Computed values

HSEsol predicts that In₂B₂NAs₃ (space group Amm2) (at 6 GPa) (remark: doubtful) has an electronic density of states near the Fermi level (within about 0.2 eV) of 0.248 states/eV per atom.
r2SCAN+D3(BJ) gives TiPt₂S₂Se₄ (space group P3m1) (at 1.5 GPa) an electronic density of states near the Fermi level (within about 0.2 eV) of 0.237 states/eV per atom.
DFT-r2SCAN gives Hf3NiRh2 (space group P4/mmm) an electronic density of states near the Fermi level (within about 0.2 eV) of 0.872 states/eV per atom.
WC gives the iridium boride IrB (space group Cmcm) an electronic density of states near the Fermi level (within about 0.2 eV) of 0.127 states/eV per atom.
optPBE-vdW gives intermetallic Ru₂NiAl (space group Fm3̄m) (+1% biaxial strain in the (001) plane, other dimensions held) an electronic density of states near the Fermi level (within about 0.2 eV) of 1.223 states/eV per atom, a mean carrier speed at the Fermi energy of 2.559 10⁵ m/s, an energy relative to the unstrained structure of 3.483 meV atom⁻¹ and an average in-plane stress (tensile positive) of 4.369 GPa.
DFT-PBEsol predicts that intermetallic Au₅Ag₄Bi (space group P3m1) has an electronic density of states near the Fermi level (within about 0.2 eV) of 0.301 states/eV per atom.
r2SCAN-L predicts that the lutetium copper phosphide LuCu₃P₂ (space group P3̄m1) has an electronic density of states near the Fermi level (within about 0.2 eV) of 0.064 states/eV per atom.
r2SCAN-L predicts that intermetallic PdNi₂In (space group P4/mmm) (+2% biaxial strain in the (001) plane) has an electronic density of states near the Fermi level (within about 0.2 eV) of 0.853 states/eV per atom, a mean carrier speed at the Fermi energy of 2.678 10⁵ m/s, a spin polarization near the Fermi level of -60.08 % and a largest local spin magnetic moment μ_spin of 0.335 Bohr magnetons.
DFT-r2SCAN gives intermetallic Pt₂In₃ (space group P3̄m1) (-4.5% uniaxial strain along [0001]) an electronic density of states near the Fermi level (within about 0.2 eV) of 0.210 states/eV per atom and a uniaxial normal stress (compression negative) of -8.501 GPa.
TPSS gives intermetallic NbRu₄Al₃ (space group Cmmm) an electronic density of states near the Fermi level (within about 0.2 eV) of 0.454 states/eV per atom.
DFT-PBEsol predicts that hexagonal Pd₂Ge has an electronic density of states near the Fermi level (within about 0.2 eV) of 0.243 states/eV per atom, a G_VRH of 45.05 GPa, a Hill Young's modulus E_H of 124.8 GPa, a second-order elastic constant C11 of 244.5 GPa, a second-order elastic constant C12 of 157.6 GPa and a second-order elastic constant C13 of 169.1 GPa.
SOGGA11 predicts that intermetallic V₂Co₃Pt (space group C2) has an electronic density of states near the Fermi level (within about 0.2 eV) of 1.483 states/eV per atom, a spin polarization near the Fermi level of -36.04 % and a largest local spin magnetic moment μ_spin of 0.907 Bohr magnetons.
DFT-HSE06 predicts that CdSnGe2P3As (space group P1) has an electronic density of states near the Fermi level (within about 0.2 eV) of 0.063 states/eV per atom.
HISS predicts that HfTi2Ga4 (space group Immm) (at 8 GPa) has an electronic density of states near the Fermi level (within about 0.2 eV) of 0.306 states/eV per atom.
rMS-RPBEl predicts that intermetallic TaNi₄Al₅ (space group P4/mmm) has an electronic density of states near the Fermi level (within about 0.2 eV) of 0.404 states/eV per atom.
AM05 gives the technetium copper fluoride TcCuF₆ (space group R3̄) (-0.75% biaxial strain in the (0001) plane) (remark: doubtful: the average over energy may be far from the value at the Fermi level itself, and can even change the other way) an electronic density of states near the Fermi level (within about 0.2 eV) of 1.486 states/eV per atom.
DFT-r2SCAN predicts that Sc₂ZrNiCu₂Al₃ (space group Amm2) (+1.5% biaxial strain in the (100) plane) has an electronic density of states near the Fermi level (within about 0.2 eV) of 0.472 states/eV per atom and an average in-plane stress (tensile positive) of 1.043 GPa.
DFT-PBEsol predicts that the titanium niobium antimonide Ti₂NbSb (space group Ama2) (-2.25% biaxial strain in the (001) plane) has an electronic density of states near the Fermi level (within about 0.2 eV) of 1.225 states/eV per atom, an energy relative to the unstrained structure of 10.35 meV atom⁻¹ and an average in-plane stress (tensile positive) of -4.672 GPa.
BEEF-vdW predicts that Fe5Ge (space group P-3m1) has an electronic density of states near the Fermi level (within about 0.2 eV) of 0.853 states/eV per atom, a spin polarization near the Fermi level of -32.32 % and a largest local spin magnetic moment μ_spin of 2.489 Bohr magnetons.
DFT-PBEsol gives the zirconium aluminum nitride ZrAl₂N (space group Cmmm) an electronic density of states near the Fermi level (within about 0.2 eV) of 0.514 states/eV per atom, a G_VRH of 67.06 GPa, a Hill Young's modulus E_H of 174.8 GPa, a Hill-averaged Poisson ratio of 0.303, a longitudinal acoustic velocity (polycrystalline average) of 7.039 km/s and a polycrystalline transverse sound velocity of 3.740 km/s.
rev-vdW-DF2 gives 1T'-TaTe2 (space group C2/m) (-1.5% biaxial strain in the (100) plane) an electronic density of states near the Fermi level (within about 0.2 eV) of 0.365 states/eV per atom, an energy relative to the unstrained structure of 2.875 meV atom⁻¹ and an average in-plane stress (tensile positive) of -1.210 GPa.
DFT-r2SCAN gives an atomically thin sheet of molybdenum rhenium selenide MoReSe₄ (+0.5% uniaxial strain along a shortest lattice vector) an electronic density of states near the Fermi level (within about 0.2 eV) of 0.524 states/eV per atom, an energy relative to the unstrained structure of 0.168 meV atom⁻¹ and a σ_2D (uniaxial, tensile positive) of 0.318 N/m.
DFT (LDA) gives Ga₄PBi₃ (space group P4̄3m) (on the lattice of Ga4AsBi3) an electronic density of states near the Fermi level (within about 0.2 eV) of 0.079 states/eV per atom.
TM predicts that the platinum selenide Pt₃Se₄ (space group R3̄m) has an electronic density of states near the Fermi level (within about 0.2 eV) of 0.333 states/eV per atom.